Relaxed structures from a DFT study of Mg at the Σ3 (112)[1-10] symmetric tilt grain boundary in fcc Ir

They can include metastable forms and reference structures, such as a clean host or a free molecule. Learned potentials proposed many of the starting structures, and made any amorphous part.

A bicrystal and its third vector (Ir127Mg), relaxed in r2SCAN:
128
Lattice="5.4376 6.6597 0.002 -5.4376 6.6597 0.002 0.0001 0.0077 25.5662" pbc="T T T"
Ir -0.684 1.609 0.54
Ir -3.4 8.264 0.541
Ir -0.682 8.264 0.539
Ir 2.039 8.268 0.542
Ir -4.765 6.099 1.37
Ir -2.041 6.099 1.373
Ir 0.682 6.099 1.372
Ir 3.397 6.097 1.373
Ir -0.681 3.863 2.019
Ir 2.038 3.86 2.001
Ir -0.683 10.52 2.001
Ir 2.036 10.522 2.021
Ir 0.678 1.661 2.839
Ir -2.041 8.327 2.845
Ir 0.677 8.321 2.839
Ir 3.397 8.322 2.846
Ir -3.403 6.102 3.691
Ir -0.68 6.102 3.691
Ir 2.038 6.097 3.704
Ir 4.756 6.097 3.702
Ir -2.041 3.889 4.397
Ir 0.669 3.88 4.378
Ir -2.041 10.541 4.398
Ir 0.687 10.54 4.378
Ir -0.68 1.669 5.219
Ir -3.397 8.33 5.218
Ir -0.685 8.33 5.216
Ir 2.035 8.329 5.221
Ir -4.761 6.118 6.04
Ir -2.041 6.099 6.024
Ir 0.679 6.118 6.042
Ir 3.397 6.097 6.053
Ir -0.678 3.882 6.744
Ir 2.024 3.877 6.741
Ir -0.668 10.536 6.741
Ir 2.033 10.542 6.746
Ir 0.695 1.688 7.565
Ir -2.041 8.319 7.56
Ir 0.66 8.348 7.565
Ir 3.397 8.318 7.57
Ir -3.403 6.117 8.387
Ir -0.679 6.117 8.387
Ir 2.03 6.123 8.396
Ir 4.763 6.123 8.394
Ir -2.041 3.895 9.088
Ir 0.645 3.902 9.09
Mg -2.041 10.558 9.094
Ir 0.711 10.562 9.09
Ir -0.682 1.668 9.945
Ir -3.406 8.314 9.946
Ir -0.676 8.314 9.944
Ir 2.038 8.328 9.947
Ir -4.774 6.118 10.766
Ir -2.041 6.131 10.764
Ir 0.691 6.118 10.768
Ir 3.397 6.146 10.785
Ir -0.676 3.891 11.417
Ir 2.038 3.896 11.415
Ir -0.683 10.555 11.415
Ir 2.031 10.55 11.419
Ir 0.675 1.722 12.243
Ir -2.041 8.391 12.23
Ir 0.68 8.381 12.243
Ir 3.397 8.398 12.246
Ir -2.041 5.074 13.317
Ir 0.676 5.077 13.321
Ir 3.397 5.073 13.31
Ir 0.68 11.737 13.321
Ir -3.402 7.236 14.16
Ir -0.68 7.236 14.158
Ir 2.042 7.241 14.166
Ir 4.751 7.241 14.166
Ir -2.041 2.818 14.785
Ir 0.679 2.818 14.79
Ir -2.041 9.476 14.786
Ir 0.677 9.478 14.79
Ir -3.4 5.014 15.62
Ir -0.681 5.014 15.62
Ir 2.038 5.011 15.621
Ir -0.682 11.671 15.621
Ir -4.759 7.24 16.485
Ir -2.041 7.238 16.483
Ir 0.677 7.24 16.483
Ir 3.397 7.238 16.485
Ir -0.682 2.798 17.172
Ir 2.038 2.796 17.172
Ir -0.682 9.456 17.172
Ir 2.037 9.458 17.174
Ir -2.041 5.008 17.997
Ir 0.678 5.008 17.998
Ir 3.397 5.008 17.995
Ir 0.678 11.668 17.998
Ir -3.401 7.223 18.823
Ir -0.681 7.223 18.821
Ir 2.037 7.224 18.821
Ir 4.756 7.224 18.821
Ir -2.041 2.799 19.526
Ir 0.678 2.797 19.528
Ir -2.041 9.458 19.527
Ir 0.678 9.457 19.528
Ir -3.401 5.014 20.346
Ir -0.681 5.014 20.346
Ir 2.038 5.013 20.348
Ir -0.682 11.673 20.348
Ir -4.759 7.225 21.177
Ir -2.041 7.224 21.176
Ir 0.678 7.225 21.175
Ir 3.397 7.224 21.176
Ir -0.681 2.782 21.863
Ir 2.037 2.783 21.866
Ir -0.681 9.442 21.866
Ir 2.037 9.442 21.865
Ir -2.041 5.007 22.723
Ir 0.677 5.009 22.724
Ir 3.397 5.008 22.721
Ir 0.679 11.668 22.724
Ir -3.4 7.205 23.56
Ir -0.682 7.205 23.558
Ir 2.038 7.206 23.559
Ir 4.755 7.206 23.559
Ir -2.041 2.782 24.189
Ir 0.678 2.783 24.19
Ir -2.041 9.443 24.19
Ir 0.678 9.442 24.19
Ir -3.401 4.95 25.025
Ir -0.681 4.95 25.025
Ir 2.038 4.95 25.025
Ir -0.682 11.61 25.025

A bicrystal and its third vector (Ir63Mg), relaxed in r2SCAN:
64
Lattice="5.4376 0 -0.0001 2.7188 6.6597 0.0038 -0.0004 0.0149 25.567" pbc="T T T"
Ir 2.039 1.608 0.542
Ir 4.759 1.607 0.542
Ir 3.399 6.102 1.372
Ir 6.118 6.097 1.37
Ir 2.042 3.861 2.014
Ir 4.756 3.861 2.014
Ir 0.68 1.665 2.848
Ir 3.399 1.661 2.843
Ir 4.761 6.101 3.695
Ir 7.475 6.101 3.695
Ir 3.399 3.89 4.377
Ir 6.118 3.879 4.393
Ir 2.043 1.671 5.224
Ir 4.755 1.671 5.224
Ir 3.399 6.098 6.035
Ir 6.118 6.106 6.049
Ir 2.045 3.88 6.739
Ir 4.754 3.88 6.739
Ir 3.399 1.684 7.579
Ir 6.118 1.686 7.565
Ir 4.748 6.124 8.384
Ir 7.489 6.124 8.384
Ir 3.399 3.896 9.1
Mg 6.118 3.902 9.102
Ir 2.051 1.645 9.95
Ir 4.748 1.645 9.95
Ir 3.4 6.098 10.743
Ir 6.119 6.127 10.781
Ir 2.031 3.88 11.439
Ir 4.768 3.88 11.44
Ir 3.399 1.714 12.246
Ir 6.118 1.726 12.232
Ir 3.399 5.098 13.313
Ir 6.117 5.092 13.316
Ir 2.036 0.594 14.168
Ir 4.761 0.594 14.168
Ir 3.398 2.835 14.788
Ir 6.117 2.835 14.786
Ir 4.758 5.028 15.622
Ir 7.476 5.028 15.622
Ir 0.679 0.593 16.487
Ir 3.398 0.597 16.485
Ir 2.038 2.814 17.173
Ir 4.759 2.813 17.173
Ir 3.398 5.023 17.998
Ir 6.117 5.025 17.999
Ir 2.04 0.58 18.824
Ir 4.757 0.58 18.824
Ir 3.398 2.814 19.527
Ir 6.117 2.813 19.529
Ir 4.758 5.029 20.348
Ir 7.477 5.029 20.348
Ir 0.68 0.581 21.175
Ir 3.398 0.58 21.178
Ir 2.039 2.798 21.867
Ir 4.757 2.798 21.867
Ir 3.399 5.024 22.724
Ir 6.117 5.022 22.724
Ir 2.039 0.561 23.559
Ir 4.758 0.561 23.559
Ir 3.398 2.8 24.194
Ir 6.117 2.798 24.193
Ir 2.039 4.967 25.026
Ir 4.758 4.967 25.026

A bicrystal and its third vector (Ir31Mg), relaxed in r2SCAN:
32
Lattice="2.7188 0 0 0 6.6597 0.0033 -0.0004 0.0127 25.5687" pbc="T T T"
Ir 2.037 1.613 0.542
Ir 0.677 6.106 1.364
Ir 2.037 3.866 2.022
Ir 0.677 1.665 2.847
Ir 2.037 6.106 3.686
Ir 0.678 3.891 4.379
Ir 2.037 1.673 5.226
Ir 0.677 6.1 6.045
Ir 2.037 3.89 6.724
Ir 0.678 1.698 7.574
Ir 2.037 6.126 8.366
Mg 0.678 3.892 9.126
Ir 2.037 1.597 9.97
Ir 0.678 6.098 10.779
Ir 2.037 3.847 11.469
Ir 0.677 1.696 12.24
Ir 0.677 5.106 13.305
Ir 2.037 0.596 14.18
Ir 0.677 2.84 14.781
Ir 2.036 5.028 15.621
Ir 0.677 0.595 16.49
Ir 2.036 2.814 17.172
Ir 0.677 5.024 17.998
Ir 2.036 0.579 18.827
Ir 0.677 2.814 19.528
Ir 2.036 5.028 20.346
Ir 0.677 0.58 21.18
Ir 2.036 2.798 21.868
Ir 0.677 5.023 22.723
Ir 2.036 0.56 23.559
Ir 0.677 2.799 24.194
Ir 2.036 4.966 25.027
